- monoclinic Ga2InTeSe2 (Cm), 2D slab, 1 monolayer: rev-vdW-DF2 (remark: doubtful) E_vac − E_VBM 5.37 eV
- hexagonal Au3Ir2Hf3 (P-62m), neutral hafnium antisite on the iridium site, 24-site supercell: HSE06 (remark: doubtful) DOS within ~0.4 eV of EF 0.424 states/eV per atom
- hcp elemental tin(0001) surface (P63/mmc), thickness t = 10.7 Å: HSE12 DOS within ~0.2 eV of EF 0.453 states/eV per atom
- CaNi4Sb2 (P42/mnm): MACE-MPA-0 (machine-learned potential) atomic volume 16.4 Å³ per atom
- cubic GaCuGe(110) surface (F-43m), thickness t = 8.2 Å: LDA DOS within ~0.2 eV of EF 0.298 states/eV per atom
- delafossite silver indium oxide (R-3m), indium-site vanadium, 1-in-7 replacement: PBEsol (remark: doubtful: the moment doesn't fit the electron count, so bands are partly filled on this k-mesh) net μ_spin per cell 1.49 μ_B, maximum local spin moment 1.264 μ_B
- PtPdNi2Si2 (P4mm), neutral Si-on-Pt antisite, 24-atom cell: r2SCAN DOS within ~0.4 eV of EF 0.303 states/eV per atom
- hexagonal Zn4AuHf(11-20) surface (P6/mmm), thickness t = 4.3 Å: PBEsol work function 4.34 eV